First-principles data

Task: estimate the r2SCAN result for Rh3Cr(1 0 0) surface (No. 139) (7.5 Å slab) (remark: doubtful).
Answer: work function 4.82 eV